First-principles data

compound; system; functional; remark; result
surface dissociation step NCCN(ad) → 2 CN(ad) on rhodium(211); -; harmonic transition-state theory on optB88-vdW//rev-vdW-DF2; the same calculation in rev-vdW-DF2 missed its lab check on barriers; "log10(kf/s⁻¹) at 200 °C 10.4; log10(kf/s⁻¹) at 300 °C 10.8; log10(kf/s⁻¹) at 400 °C 11.1; log10 of the site-normalized backward rate constant in s⁻¹ at unit coverages, 300 °C -5.1"
reaction Ru(C6H6)* → Ru(cyclo[CCHCHCHCHCH])* + H* on Ru(10-15); -; harmonic transition-state theory on r2SCAN+rVV10//rev-vdW-DF2; "the same calculation in rev-vdW-DF2 missed its lab check on barriers; the barrier may be too low, as DFT didn't follow the whole path"; "log10(kf/s⁻¹) at 200 °C 5.6; log10(kf/s⁻¹) at 300 °C 6.9; log10(kf/s⁻¹) at 400 °C 7.8; log10 of the site-normalized backward rate constant in s⁻¹ at unit coverages, 300 °C 5.0"
cyclo[C(CH2CH3)CH2CH2CH2CHCH]* → cyclo[C(CH2CH3)CH2CH2CHCHCH]* + H* on Mo(111); -; harmonic transition-state theory on r2SCAN+rVV10//rev-vdW-DF2; the same calculation in rev-vdW-DF2 missed its lab check on barriers; "log10(kf/s⁻¹) at 200 °C 11.5; log10(kf/s⁻¹) at 300 °C 11.7; log10(kf/s⁻¹) at 400 °C 11.9; log10 of the site-normalized backward rate constant in s⁻¹ at unit coverages, 300 °C 5.8"
NH3* → NH2* + H* on Ir(111) precovered with 5.8 NH/nm²; 1.03 nm² cell; harmonic transition-state theory on r2SCAN+rVV10//rev-vdW-DF2; the same calculation in rev-vdW-DF2 missed its lab check on clean surfaces' barriers; "log10(kf/s⁻¹) at 200 °C 2.7; log10(kf/s⁻¹) at 300 °C 4.4; log10(kf/s⁻¹) at 400 °C 5.6; log10 of the site-normalized backward rate constant in s⁻¹ at unit coverages, 300 °C 6.6; log10 of the reactive sticking coefficient at 300 °C, neglecting site blocking by the layer -4.9"
reaction SiN(CH3)2* + H* → HN(CH3)2* + Si* on Mo/Si-terminated tetragonal MoSi2(110); -; harmonic transition-state theory on r2SCAN+rVV10//rev-vdW-DF2; the same calculation in rev-vdW-DF2 missed its lab check on barriers; "200 °C forward rate constant per site at unit coverages, log10(k/s⁻¹) -1.7; 300 °C forward rate constant per site at unit coverages, log10(k/s⁻¹) 0.9; 400 °C forward rate constant per site at unit coverages, log10(k/s⁻¹) 2.7; log10 of the site-normalized backward rate constant in s⁻¹ at unit coverages, 300 °C -1.1"
reaction Al(CH3CH(CH2)CH3)3I* + TiI3* → Al(CH3CH(CH2)CH3)2I* + Ti(CH3CH(CH2)CH3)I3* on Al-terminated γ-TiAl(110); -; harmonic transition-state theory on optB88-vdW//rev-vdW-DF2; the same calculation in rev-vdW-DF2 missed its lab check on barriers; "200 °C forward rate constant per site at unit coverages, log10(k/s⁻¹) -0.2; 300 °C forward rate constant per site at unit coverages, log10(k/s⁻¹) 1.9; 400 °C forward rate constant per site at unit coverages, log10(k/s⁻¹) 3.4; log10 of the site-normalized backward rate constant in s⁻¹ at unit coverages, 300 °C 1.5"
CH3CH(CH3)NC(CH3)O* → CH3CH(CH2)NC(CH3)O* + H* on Co(0001); -; harmonic transition-state theory on rev-vdW-DF2; this method missed its lab check on barriers; "log10(kf/s⁻¹) at 200 °C 5.9; log10(kf/s⁻¹) at 300 °C 7.0; log10(kf/s⁻¹) at 400 °C 7.9; log10 of the site-normalized backward rate constant in s⁻¹ at unit coverages, 300 °C 6.4"
the reaction MoHCp2* → MoCp2* + H* on Si-terminated Mo3Si(110); -; harmonic transition-state theory on optB88-vdW//rev-vdW-DF2; the same calculation in rev-vdW-DF2 missed its lab check on barriers; "log10(kf/s⁻¹) at 200 °C 9.8; log10(kf/s⁻¹) at 300 °C 10.6; log10(kf/s⁻¹) at 400 °C 11.2; log10 of the site-normalized backward rate constant in s⁻¹ at unit coverages, 300 °C 11.5"